DFT results

## ordered RuGe0.75Si0.25 [R3], aluminum-on-silicon substitution (AlSi), 1 in every 4 substituted
DFT (PBEsol) results
substitution energy E_sub: 0.16 eV

## beta-Si3N4, cerium-on-silicon substitution (CeSi), 1 in every 12 substituted
PET-OMat-S (machine-learned potential) results
substitution energy E_sub: 2.69 eV

## ordered Ge0.75Si0.25 [P-6m2], phosphorus-on-germanium substitution (PGe) (site 1 of 3), 1 in every 24 substituted
PET-OMAD-S (machine-learned potential) results
substitution energy E_sub: 0.26 eV

## Mg2Zn3O5 [R-3m], Cu substituting for Zn (site 2 of 2), 1 in 12
PET-OMat-S (machine-learned potential) results
substitution energy E_sub: 1.91 eV

## C11b NbSi2, gallium-on-silicon substitution (GaSi), 1 in every 18 substituted
DFT (PBEsol) results
substitution energy E_sub: 0.97 eV

## WGeSi [I4mm], antimony-on-germanium substitution (SbGe), 1 in every 9 substituted
DFT (PBE) results
remark: doubtful: it includes the strain energy of another functional's geometry
substitution energy E_sub: 1.46 eV

## GeSb2S2Te2 [R3m], copper-on-germanium substitution (CuGe), 1 in every 4 substituted
DFT (PBEsol) results
remark: doubtful: it includes the strain energy of another functional's geometry
substitution energy E_sub: 0.88 eV

## BiSbSe2Te [R3m], phosphorus-on-tellurium substitution (PTe), 1 in every 7 substituted
rVV10 results
substitution energy E_sub: 1.22 eV

## HfTiSi2C4 [P3m1], In substituting for Si (site 1 of 2), 1 in 8
PET-MAD-S 1.6+D3(BJ) (machine-learned potential) results
substitution energy E_sub: 2.67 eV

## PdNiSi2 [Pmn21], In substituting for Si (site 2 of 2), 1 in 16
DFT (PBE) results
substitution energy E_sub: 0.72 eV

## TiTaC2 [R-3m], phosphorus-on-carbon substitution (PC), 1 in every 14 substituted
PET-MAD-S 1.6 (machine-learned potential) results
substitution energy E_sub: 1.14 eV

## ZrSSe [P-6m2], chlorine-on-selenium substitution (ClSe), 1 in every 8 substituted
SevenNet-0 (machine-learned potential) results
remark: doubtful: it includes the strain energy of another functional's geometry
substitution energy E_sub: -0.86 eV

## Se [P3121], substitutional antimony (SbSe), -1% biaxial strain in the (0001) plane, 1/27 doping
DFT (r2SCAN) results
remark: doubtful: it includes the strain energy of another functional's geometry
substitution energy E_sub: -0.41 eV

## MoAlB MAB phase [Cmcm], cadmium-on-aluminum substitution (CdAl), 1 in every 10 substituted
DFT (PBE) results
remark: doubtful: it includes the strain energy of another functional's geometry
substitution energy E_sub: 1.76 eV

## YScGaN3 [P3m1], Ca substituting for Sc, 1 in 4
r²SCAN+rVV10 results
substitution energy E_sub: 3.50 eV

## Rb3TaO8 [I-42m], nitrogen-on-oxygen substitution (NO) (site 1 of 2), 1 in every 16 substituted
DFT-LDA results
substitution energy E_sub: 2.98 eV

## Ti2CN [P4/mmm], niobium-on-titanium substitution (NbTi) (next to 4 C and 2 N), 1 in every 16 substituted
PET-MAD-S 1.6 (machine-learned potential) results
substitution energy E_sub: 1.00 eV

## WMoSSe3 [P3m1], tantalum-on-tungsten substitution (TaW) (next to 3 S and 3 Se), 1 in every 6 substituted
PBE+D3(BJ) results
substitution energy E_sub: -0.77 eV

## La2FeCoSi2 [P-4m2], gallium-on-silicon substitution (GaSi), 1 in every 8 substituted
DFT (PBE) results
substitution energy E_sub: 0.96 eV

## filled skutterudite LaRu4P12, iridium-on-ruthenium substitution (IrRu), 1 in every 8 substituted
DFT (PBEsol) results
substitution energy E_sub: -0.88 eV

## 4H-CdI2, selenium-on-iodine substitution (SeI) (site 1 of 2), 1 in every 16 substituted
PBE+D3 results
remark: doubtful: it includes the strain energy of another functional's geometry
substitution energy E_sub: 1.95 eV

## Mo6IrPt [Pm-3], lead-on-platinum substitution (PbPt), 1 in every 4 substituted
AM05 results
remark: doubtful: it includes the strain energy of another functional's geometry
substitution energy E_sub: 2.25 eV

## chalcopyrite AgGaS2 [I-42d], Zn substituting for Ga, 1 in 8
PET-OMat-S (machine-learned potential) results
substitution energy E_sub: 0.41 eV

## ZnGeN2 [P3m1], Fe substituting for Ge, 1 in 9
r²SCAN+rVV10 results
substitution energy E_sub: 0.36 eV